DFT results

low-density amorphous InGaZnO4 (5.53 g/cm³), Zn atom (bonded to 4 O; 2.86 Å from the defect) at interstitial H (charge -1; as H on metal; nearest metals Ga at 1.7 Å, Ga at 2.0 Å, Zn at 2.9 Å, Ga at 2.9 Å and Ga at 3.4 Å) by r2SCAN meta-GGA (remark: such values missed their lab check; a learned potential made the glass; usually not the lowest form at this charge; includes a lasting rearrangement of the glass; the sign means little, as η is near 1) => quadrupole coupling C_Q of ⁶⁷Zn 12.1 MHz, field-gradient asymmetry η 0.99
amorphous In-Ga-Zn oxide (In:Ga:Zn = 1:1:4), Zn atom (bonded to 4 O at 1.94 to 2.06 Å), defect-free, quenched sample 2 by r²SCAN with semicore states (remark: such values missed their lab check; a learned potential made the glass) => quadrupole coupling C_Q of ⁶⁷Zn 13.8 MHz
amorphous In-Zn-O with In:Zn = 1:3, Zn atom (with a share of the trapped electrons; neighbours O at 1.98, 2.06 and 2.15 Å; nearest metal Zn at 2.44 Å; 1.75 Å from the defect) at an O vacancy holding one H (charge -1; as H on metal; the missing O was bonded to 4 Zn; nearest metals Zn at 1.3 Å, Zn at 1.7 Å, Zn at 1.7 Å, Zn at 2.8 Å and In at 3.3 Å) by LAK on r²SCAN geometries (remark: such values missed their lab check; a learned potential made the glass; it may ionize in a larger cell; metals trap two of the electrons, and in HSE06 such forms are almost never as stable as charge +1; includes a lasting rearrangement of the glass) => quadrupole coupling C_Q of ⁶⁷Zn -22.9 MHz, field-gradient asymmetry η 0.38
amorphous In-Zn-O with In:Zn = 1:1, Zn atom (bonded to 4 O; 3.32 Å from the defect) at an O vacancy (charge 0; the missing O was bonded to 2 In and 3 Zn; nearest metals Zn at 1.7 Å, In at 2.0 Å, Zn at 2.2 Å, Zn at 2.6 Å and In at 2.6 Å) by LAK on r²SCAN geometries (remark: such values missed their lab check; a learned potential made the glass) => quadrupole coupling C_Q of ⁶⁷Zn 16.4 MHz
amorphous phase of In-Ga-Zn-O with 2:1:1 cation stoichiometry, Zn atom (bonded to 4 O; 2.25 Å from the defect) at interstitial H (charge +1; as a hydroxyl; nearest metals Zn at 2.3 Å, Zn at 2.3 Å, In at 2.6 Å, Ga at 2.8 Å and In at 3.0 Å) by LAK on r²SCAN geometries (remark: such values missed their lab check; a learned potential made the glass) => quadrupole coupling C_Q of ⁶⁷Zn -8.7 MHz
amorphous In-Ga-Zn oxide (In:Ga:Zn = 1:3:2), Zn atom (bonded to 4 O; 3.80 Å from the defect) at an O vacancy (charge +2; the missing O was bonded to 1 In, 1 Ga and 1 Zn; nearest metals Zn at 2.4 Å, In at 2.5 Å, Ga at 2.8 Å, Zn at 3.1 Å and Zn at 3.3 Å) by HSE06 on r²SCAN geometries (remark: such values missed their lab check; a learned potential made the glass) => quadrupole coupling C_Q of ⁶⁷Zn -17.6 MHz
amorphous phase of In-Ga-Zn-O with 1:1:2 cation stoichiometry, Zn atom (bonded to 4 O; 2.97 Å from the defect) at interstitial H (charge -1; as H on metal; nearest metals Ga at 1.6 Å, Zn at 2.1 Å, Zn at 3.0 Å, In at 3.2 Å and Zn at 3.3 Å) by r2SCAN meta-GGA (remark: such values missed their lab check; a learned potential made the glass; usually not the lowest form at this charge; includes a lasting rearrangement of the glass) => quadrupole coupling C_Q of ⁶⁷Zn -16.6 MHz, field-gradient asymmetry η 0.82
amorphous Ga-Zn oxide (Ga:Zn = 2:1), Zn atom (bonded to 4 O; 3.40 Å from the defect) at interstitial H (charge -1; as a hydroxyl; nearest metals Ga at 2.5 Å, Ga at 2.5 Å, Zn at 2.9 Å, Ga at 3.0 Å and Ga at 3.2 Å) by r2SCAN meta-GGA (remark: such values missed their lab check; a learned potential made the glass; metals trap two of the electrons, and in HSE06 such forms are almost never as stable as charge +1; includes a lasting rearrangement of the glass) => quadrupole coupling C_Q of ⁶⁷Zn 26.2 MHz, field-gradient asymmetry η 0.23
amorphous In-Zn-O with In:Zn = 1:5, Zn atom (bonded to 4 O; 3.76 Å from the defect) at interstitial H (charge -1; as H on metal; nearest metals Zn at 1.6 Å, Zn at 1.7 Å, Zn at 2.7 Å, Zn at 2.8 Å and In at 2.8 Å) by r2SCAN meta-GGA (remark: such values missed their lab check; a learned potential made the glass; usually not the lowest form at this charge) => quadrupole coupling C_Q of ⁶⁷Zn -28.5 MHz, field-gradient asymmetry η 0.85
amorphous phase of In-Ga-Zn-O with 3:1:1 cation stoichiometry, Zn atom (bonded to 4 O; 3.90 Å from the defect) at interstitial H (charge -1; as H on metal; nearest metals Ga at 1.7 Å, In at 1.8 Å, Zn at 2.7 Å, In at 3.2 Å and In at 3.3 Å) by r2SCAN meta-GGA (remark: such values missed their lab check; a learned potential made the glass; usually not the lowest form at this charge) => quadrupole coupling C_Q of ⁶⁷Zn 25.6 MHz, field-gradient asymmetry η 0.59
amorphous Ga-Zn-O with Ga:Zn = 1:1, Zn atom (bonded to 4 O; 3.61 Å from the defect) at interstitial H (charge -1; as a hydroxyl; nearest metals Ga at 2.3 Å, Zn at 2.5 Å, Zn at 2.8 Å, Zn at 2.9 Å and Zn at 3.0 Å) by LAK on r²SCAN geometries (remark: such values missed their lab check; a learned potential made the glass; metals trap two of the electrons, and in HSE06 such forms are almost never as stable as charge +1; includes a lasting rearrangement of the glass) => quadrupole coupling C_Q of ⁶⁷Zn 16.4 MHz
amorphous phase of In-Ga-Zn-O with 1:3:6 cation stoichiometry, Zn atom (bonded to 4 O; to 5 O without the defect; 2.25 Å from the defect) at an O vacancy holding one H (charge +1; as H on metal; the missing O was bonded to 2 Ga and 1 Zn; nearest metals Ga at 1.8 Å, Zn at 2.3 Å, Ga at 2.3 Å, Zn at 3.1 Å and Ga at 3.1 Å) by r2SCAN meta-GGA (remark: such values missed their lab check; a learned potential made the glass) => quadrupole coupling C_Q of ⁶⁷Zn 21.8 MHz, field-gradient asymmetry η 0.45